DFT results

| Compound | System | Functional | Remark | Result |
|---|---|---|---|---|
| a-In-Ga-O (cation ratio In:Ga = 3:1) | In atom (bonded to 5 O at 2.09 to 2.20 Å), defect-free, quenched sample 8 | HSE06 on r2SCAN geometries | such values missed their lab check, which had only other elements; a learned potential made the glass | indium-115 quadrupolar coupling C_Q -172 MHz |
| amorphous In-Ga-Zn oxide (In:Ga:Zn = 5:1:6) | In atom (bonded to 5 O; 2.31 Å from the defect) at an O vacancy (charge +2; the missing O was bonded to 1 In and 3 Zn; nearest metals Zn at 2.2 Å, In at 2.3 Å, Zn at 2.3 Å, Zn at 2.9 Å and Zn at 3.7 Å) | DFT-r2SCAN | such values missed their lab check, which had only other elements; a learned potential made the glass; includes a lasting rearrangement of the glass | indium-115 quadrupolar coupling C_Q -395 MHz; EFG asymmetry parameter η 0.51 |
| a-In-Zn-O (cation ratio In:Zn = 2:1) | In atom (bonded to 6 O; 3.04 Å from the defect) at interstitial H (charge -1; as a hydroxyl; nearest metals Zn at 2.4 Å, In at 2.5 Å, Zn at 2.8 Å, Zn at 2.8 Å and Zn at 2.9 Å) | LAK on r2SCAN geometries | such values missed their lab check, which had only other elements; a learned potential made the glass; it may ionize in a larger cell; metals trap two of the electrons, and in HSE06 such forms are almost never as stable as charge +1; includes a lasting rearrangement of the glass | indium-115 quadrupolar coupling C_Q -217 MHz |
| amorphous In-Ga oxide (In:Ga = 1:2) | In atom (bonded to 5 O at 2.02 to 2.22 Å), defect-free, quenched sample 3 | HSE06 on r2SCAN geometries | such values missed their lab check, which had only other elements; a learned potential made the glass | indium-115 quadrupolar coupling C_Q 354 MHz |
| a-In-Ga-O (cation ratio In:Ga = 2:1) | In atom (bonded to 5 O; 3.58 Å from the defect) at an O vacancy holding two H (charge +2; as one H on metal and a hydroxyl; the missing O was bonded to 4 In; nearest metals In at 2.1 Å, In at 2.2 Å, In at 2.5 Å, In at 2.6 Å and Ga at 3.6 Å) | HSE06 on r2SCAN geometries | such values missed their lab check, which had only other elements; a learned potential made the glass | indium-115 quadrupolar coupling C_Q 194 MHz |
| amorphous In-Ga-Zn oxide (In:Ga:Zn = 4:1:1) | In atom (bonded to 5 O; 3.53 Å from the defect) at an O vacancy holding one H (charge -1; as H on metal; the missing O was bonded to 1 In and 2 Ga; nearest metals Ga at 1.6 Å, In at 1.7 Å, Ga at 2.1 Å, In at 3.5 Å and In at 3.6 Å) | LAK on r2SCAN geometries | such values missed their lab check, which had only other elements; a learned potential made the glass; it may ionize in a larger cell; metals trap two of the electrons, and in HSE06 such forms are almost never as stable as charge +1; the sign means little, as η is near 1 | indium-115 quadrupolar coupling C_Q -318 MHz |
| a-In-Zn-O (cation ratio In:Zn = 1:5) | In atom (bonded to 5 O; 3.67 Å from the defect) at an O vacancy (charge 0; the missing O was bonded to 2 In and 2 Zn; nearest metals In at 1.2 Å, Zn at 2.0 Å, In at 2.5 Å, Zn at 2.7 Å and Zn at 3.6 Å) | LAK on r2SCAN geometries | such values missed their lab check, which had only other elements; a learned potential made the glass | indium-115 quadrupolar coupling C_Q 327 MHz |
| amorphous oxide with a metal composition of In:Ga:Zn = 4:2:3 | In atom (bonded to 5 O; to 6 O without the defect; 2.13 Å from the defect) at an O vacancy with one H 3.4 Å away (charge -1; as H on metal; the missing O was bonded to 1 In, 1 Ga and 2 Zn; the metals nearest to the vacant site are In at 1.4 Å, In at 2.1 Å, In at 2.1 Å, Zn at 3.0 Å and Ga at 3.4 Å) | LAK on r2SCAN geometries | such values missed their lab check, which had only other elements; a learned potential made the glass; metals trap two of the electrons, and in HSE06 such forms are almost never as stable as charge +1; the sign means little, as η is near 1 | indium-115 quadrupolar coupling C_Q 245 MHz |
| amorphous oxide with a metal composition of In:Ga:Zn = 3:2:1 | In atom (bonded to 6 O; 3.60 Å from the defect) at an O vacancy holding one H (charge -1; as H on metal; the missing O was bonded to 2 In and 2 Ga; nearest metals Ga at 1.7 Å, Ga at 1.9 Å, In at 2.9 Å, In at 3.4 Å and In at 3.4 Å) | DFT-r2SCAN | such values missed their lab check, which had only other elements; a learned potential made the glass; it may ionize in a larger cell; metals trap two of the electrons, and in HSE06 such forms are almost never as stable as charge +1; includes a lasting rearrangement of the glass | indium-115 quadrupolar coupling C_Q -350 MHz; EFG asymmetry parameter η 0.51 |
| a-In-Ga-O (cation ratio In:Ga = 1:5) | In atom (bonded to 6 O at 2.08 to 2.26 Å), defect-free, quenched sample 3 | HSE06 on r2SCAN geometries | such values missed their lab check, which had only other elements; a learned potential made the glass; the sign means little, as η is near 1 | indium-115 quadrupolar coupling C_Q 144 MHz |
| a-In-Zn-O (cation ratio In:Zn = 5:1) | In atom (bonded to 5 O at 2.00 to 2.29 Å), defect-free, quenched sample 5 | DFT-r2SCAN | such values missed their lab check, which had only other elements; a learned potential made the glass | indium-115 quadrupolar coupling C_Q -312 MHz; EFG asymmetry parameter η 0.67 |
| amorphous oxide with a metal composition of In:Ga:Zn = 5:1:3 | In atom (bonded to 5 O; 3.71 Å from the defect) at an O vacancy holding one H (charge -1; as H on metal; the missing O was bonded to 2 In and 2 Zn; nearest metals In at 1.6 Å, In at 2.0 Å, Zn at 2.1 Å, Zn at 3.2 Å and Zn at 3.5 Å) | LAK on r2SCAN geometries | such values missed their lab check, which had only other elements; a learned potential made the glass; metals trap two of the electrons, and in HSE06 such forms are almost never as stable as charge +1; the sign means little, as η is near 1 | indium-115 quadrupolar coupling C_Q 85 MHz |
| amorphous In-Ga-Zn oxide (In:Ga:Zn = 3:1:1) | In atom (bonded to 5 O at 2.07 to 2.32 Å), defect-free, quenched sample 8 | DFT-r2SCAN | such values missed their lab check, which had only other elements; a learned potential made the glass | indium-115 quadrupolar coupling C_Q 218 MHz; EFG asymmetry parameter η 0.35 |
| amorphous oxide with a metal composition of In:Ga:Zn = 1:4:1 | In atom (bonded to 5 O; 3.91 Å from the defect) at an O vacancy holding one H (charge +1; as H on metal; the missing O was bonded to 3 Ga; nearest metals Ga at 1.8 Å, Ga at 2.0 Å, Ga at 2.5 Å, Ga at 3.4 Å and In at 3.6 Å) | DFT-r2SCAN | such values missed their lab check, which had only other elements; a learned potential made the glass | indium-115 quadrupolar coupling C_Q 130 MHz; EFG asymmetry parameter η 0.36 |
| a-In-Zn-O (cation ratio In:Zn = 1:2) | In atom (bonded to 4 O; 3.68 Å from the defect) at an O vacancy holding one H (charge +1; as H on metal; the missing O was bonded to 1 In and 3 Zn; nearest metals Zn at 1.7 Å, In at 1.9 Å, Zn at 2.2 Å, Zn at 2.7 Å and In at 3.3 Å) | DFT-r2SCAN | such values missed their lab check, which had only other elements; a learned potential made the glass; the sign means little, as η is near 1 | indium-115 quadrupolar coupling C_Q 171 MHz; EFG asymmetry parameter η 0.95 |
| amorphous oxide with a metal composition of In:Ga:Zn = 2:3:1 | In atom (bonded to 5 O; 3.46 Å from the defect) at an O vacancy holding one H (charge +1; as H on metal; the missing O was bonded to 1 In, 2 Ga and 1 Zn; nearest metals Ga at 1.8 Å, Zn at 2.2 Å, In at 2.4 Å, Ga at 3.1 Å and Zn at 3.5 Å) | DFT-r2SCAN | such values missed their lab check, which had only other elements; a learned potential made the glass; includes a lasting rearrangement of the glass; the sign means little, as η is near 1 | indium-115 quadrupolar coupling C_Q -121 MHz; EFG asymmetry parameter η 0.98 |
| amorphous oxide with a metal composition of In:Ga:Zn = 3:1:2 | In atom (with a share of the trapped electrons; neighbours O at 2.15, 2.21, 2.24, 2.28 and 2.40 Å; nearest metal In at 2.78 Å; 2.86 Å from the defect) at interstitial H (charge -1; as a hydroxyl; nearest metals Ga at 2.3 Å, Zn at 2.5 Å, In at 2.6 Å, In at 2.8 Å and Zn at 2.8 Å) | DFT-r2SCAN | such values missed their lab check, which had only other elements; a learned potential made the glass; it may ionize in a larger cell; metals trap two of the electrons, and in HSE06 such forms are almost never as stable as charge +1 | indium-115 quadrupolar coupling C_Q -244 MHz; EFG asymmetry parameter η 0.89 |
| In2O3 (amorphous) | In atom (bonded to 5 O at 2.07 to 2.20 Å), defect-free, quenched sample 7 | DFT-r2SCAN | such values missed their lab check, which had only other elements; a learned potential made the glass | indium-115 quadrupolar coupling C_Q 78 MHz; EFG asymmetry parameter η 0.54 |
| a-InGaZnO4 (cooling rate 3 K/ps) | In atom (bonded to 5 O; 3.82 Å from the defect) at an O vacancy (charge 0; the missing O was bonded to 2 In and 2 Zn; nearest metals In at 1.9 Å, In at 1.9 Å, Zn at 2.2 Å, Zn at 2.3 Å and Ga at 3.4 Å) | DFT-r2SCAN | such values missed their lab check, which had only other elements; a learned potential made the glass | indium-115 quadrupolar coupling C_Q -253 MHz; EFG asymmetry parameter η 0.48 |
| amorphous oxide with a metal composition of In:Ga:Zn = 10:1:1 | In atom (bonded to 5 O; to 6 O without the defect; 3.82 Å from the defect) at interstitial H (charge +1; as a hydroxyl; nearest metals Zn at 2.5 Å, In at 2.8 Å, In at 2.9 Å, In at 3.0 Å and In at 3.0 Å) | LAK on r2SCAN geometries | such values missed their lab check, which had only other elements; a learned potential made the glass; the structure isn't a minimum in HSE06; includes a lasting rearrangement of the glass; the sign means little, as η is near 1 | indium-115 quadrupolar coupling C_Q -265 MHz |
| a-In-Zn-O (cation ratio In:Zn = 1:1) | In atom (bonded to 5 O; 3.56 Å from the defect) at interstitial H (charge -1; as H on metal; nearest metals Zn at 1.7 Å, In at 1.9 Å, Zn at 2.9 Å, Zn at 3.3 Å and Zn at 3.4 Å) | LAK on r2SCAN geometries | such values missed their lab check, which had only other elements; a learned potential made the glass; usually not the lowest form at this charge; includes a lasting rearrangement of the glass | indium-115 quadrupolar coupling C_Q -167 MHz |
| a-In-Ga-O (cation ratio In:Ga = 1:1) | In atom (bonded to 6 O; to 5 O without the defect; 3.82 Å from the defect) at interstitial H (charge -1; as H on metal; nearest metals Ga at 1.8 Å, In at 2.1 Å, In at 2.3 Å, In at 3.0 Å and Ga at 3.3 Å) | HSE06 on r2SCAN geometries | such values missed their lab check, which had only other elements; a learned potential made the glass; usually not the lowest form at this charge | indium-115 quadrupolar coupling C_Q 342 MHz |
| amorphous oxide with a metal composition of In:Ga:Zn = 1:1:4 | In atom (bonded to 5 O at 2.08 to 2.27 Å), defect-free, quenched sample 6 | DFT-r2SCAN | such values missed their lab check, which had only other elements; a learned potential made the glass | indium-115 quadrupolar coupling C_Q -174 MHz; EFG asymmetry parameter η 0.26 |
| amorphous oxide with a metal composition of In:Ga:Zn = 1:2:1 | In atom (bonded to 5 O; 3.38 Å from the defect) at interstitial H (charge -1; as a hydroxyl; nearest metals Ga at 2.4 Å, Ga at 2.4 Å, In at 2.8 Å, Ga at 2.9 Å and Ga at 3.0 Å) | HSE06 on r2SCAN geometries | such values missed their lab check, which had only other elements; a learned potential made the glass; it may ionize in a larger cell; metals trap two of the electrons, and in HSE06 such forms are almost never as stable as charge +1; includes a lasting rearrangement of the glass | indium-115 quadrupolar coupling C_Q -313 MHz |
| amorphous oxide with a metal composition of In:Ga:Zn = 1:3:2 | In atom (bonded to 6 O; to 5 O without the defect; 2.49 Å from the defect) at interstitial H (charge +1; as a hydroxyl; nearest metals Ga at 2.4 Å, In at 2.5 Å, In at 2.5 Å, Zn at 2.7 Å and Ga at 2.9 Å) | LAK on r2SCAN geometries | such values missed their lab check, which had only other elements; a learned potential made the glass | indium-115 quadrupolar coupling C_Q -192 MHz |
| amorphous oxide with a metal composition of In:Ga:Zn = 1:3:6 | In atom (neighbours O at 2.06, 2.07, 2.15, 2.17 and 2.62 Å; nearest metal Ga at 2.93 Å; 2.51 Å from the defect) at an O vacancy (charge +2; the missing O was bonded to 1 In, 1 Ga and 2 Zn; nearest metals Ga at 2.2 Å, Zn at 2.2 Å, Zn at 2.3 Å, In at 2.5 Å and Zn at 2.9 Å) | LAK on r2SCAN geometries | such values missed their lab check, which had only other elements; a learned potential made the glass | indium-115 quadrupolar coupling C_Q -308 MHz; EFG asymmetry parameter η 0.08 |